Calculated properties

aqueous conversion of [Au(H2O)2]⁺ and C6H5N3 into [Au(C6H5N3)(H2O)]⁺ and H2O, ligand, in any protonation state: benzotriazole by DLPNO-CCSD(T)/CBS//B3LYP-D4 plus ωB97M-V/SMD solvation with no outer waters (remark: the same calculation in ωB97M-V/SMD missed its lab check; the method's mean absolute error on like measurements is 9.5 log units) → log10 K_assoc at T = 25 °C 10.8
aqueous-phase ligand exchange [Ni(C6H4O2)(H2O)4] + C6H4O2²⁻ → [Ni(C6H4O2)2(H2O)2]²⁻ + 2 H2O, ligand, in any protonation state: catecholate by LC-ωPBE-D3(BJ)/SMD//B3LYP-D4 with no outer waters (remark: the same calculation in ωB97M-V/SMD missed its lab check; the method's mean absolute error on like measurements is 8.8 log units; a structure keeps a stray imaginary mode) → log10 K_assoc at T = 25 °C 16.6
anation of [Au(H2O)4]³⁺ by CH2N5⁻ in aqueous medium to yield [Au(CH3N5)(OH)(H2O)2]²⁺ and H2O, ligand, in any protonation state: 5-aminotetrazolate by ωB97M-V/SMD//B3LYP-D4 with 12 explicit outer waters plus a DLPNO-CCSD(T) correction found without them (remark: the same calculation in ωB97M-V/SMD missed its lab check; the method's mean absolute error on like measurements is 2.3 log units) → log10 K_assoc at T = 25 °C 19.3
complexation equilibrium [Zn(H2O)6]²⁺ + C3H6NO2⁻ ⇌ [Zn(C3H6NO2)(H2O)4]⁺ + 2 H2O in water, ligand, in any protonation state: β-alaninate by ωB97M-V/SMD//B3LYP-D4 with 12 explicit outer waters plus a DLPNO-CCSD(T) correction found without them (remark: the same calculation in ωB97M-V/SMD missed its lab check; the method's mean absolute error on like measurements is 2.3 log units) → log10 K_assoc at T = 25 °C 6.9
reaction [Ga(H2O)6]³⁺ + C6H5N3 ⇌ [Ga(C6H5N3)(H2O)5]³⁺ + H2O in aqueous solution, ligand, in any protonation state: benzotriazole by r2SCAN-D4/SMD//B3LYP-D4 with no outer waters (remark: the same calculation in ωB97M-V/SMD missed its lab check; the method's mean absolute error on like measurements is 8.8 log units) → log10 K_assoc at T = 25 °C 0.9
reaction [Bi(H2O)8]³⁺ + NH3 ⇌ [Bi(NH3)(H2O)7]³⁺ + H2O in aqueous solution by PBE0-D3(BJ)/SMD//B3LYP-D4 with 12 explicit outer waters (remark: the same calculation in ωB97M-V/SMD missed its lab check; the method's mean absolute error on like measurements is 2.2 log units) → log10 K_assoc at T = 25 °C 6.1
the aqueous equilibrium [Al(H2O)6]³⁺ + H3SiO4⁻ ⇌ [Al(H3SiO4)(H2O)5]²⁺ + H2O, ligand, in any protonation state: silicate by ωB97M-V/SMD//B3LYP-D4 with 12 explicit outer waters (remark: this method missed its lab check; the method's mean absolute error on like measurements is 1.8 log units) → log10 K_assoc at T = 25 °C 5.1, standard Gibbs energy of reaction (ΔrG°) at 25 °C -29.3 kJ/mol
the aqueous equilibrium [Ga(CH3N5)(OH)(H2O)4]²⁺ + CH2N5⁻ ⇌ [Ga(CH3N5)2(OH)2(H2O)2]⁺ + H2O, ligand, in any protonation state: 5-aminotetrazolate by r2SCAN-D4/SMD//B3LYP-D4 with no outer waters (remark: the same calculation in ωB97M-V/SMD missed its lab check; the method's mean absolute error on like measurements is 8.8 log units) → log10 K_assoc at T = 25 °C 10.1
anation of [Cr(H2O)6]³⁺ by NO3⁻ in aqueous medium to yield [Cr(NO3)(H2O)5]²⁺ and H2O, ligand, in any protonation state: nitrate by r2SCAN-D4/SMD//B3LYP-D4 with 12 explicit outer waters (remark: the same calculation in ωB97M-V/SMD missed its lab check; the method's mean absolute error on like measurements is 1.9 log units) → log10 K_assoc at T = 25 °C -2.0
the aqueous equilibrium [Ga(H2O)6]³⁺ + NH2OH ⇌ [Ga(NH2OH)(H2O)5]³⁺ + H2O, ligand, in any protonation state: hydroxylamine by ωB97M-V/SMD//B3LYP-D4 with 12 explicit outer waters (remark: this method missed its lab check; the method's mean absolute error on like measurements is 1.8 log units) → log10 K_assoc at T = 25 °C 2.8, standard Gibbs energy of reaction (ΔrG°) at 25 °C -16.0 kJ/mol
[La(H2O)9]³⁺(aq) + C6H4O2²⁻(aq) ⇌ [La(C6H4O2)(H2O)7]⁺(aq) + 2 H2O, ligand, in any protonation state: catecholate by ωB97M-V/C-PCM//B3LYP-D4 with no outer waters (remark: the same calculation in ωB97M-V/SMD missed its lab check) → log10 K_assoc at T = 25 °C 34.3
binding of C4H4O5²⁻ to [Cu(H2O)6]²⁺ yielding [Cu(C4H4O5)(H2O)5] + H2O in aqueous solution, ligand, in any protonation state: L-malate by PBE0-D3(BJ)/SMD//B3LYP-D4 with 12 explicit outer waters (remark: the same calculation in ωB97M-V/SMD missed its lab check; the method's mean absolute error on like measurements is 2.2 log units) → log10 K_assoc at T = 25 °C 8.6